Calculated properties

| Compound | Case | Method | Hirshfeld charge on the As atom [e] | Hirshfeld charge on each Cl atom [e] | Hirshfeld charge on the isopropoxo ligand [e] |
|---|---|---|---|---|---|
| gaseous AsCl2(OiPr) | name: dichloro(isopropoxy)arsine | ωB97X-D3(BJ) | 0.41 | -0.15 | -0.11 |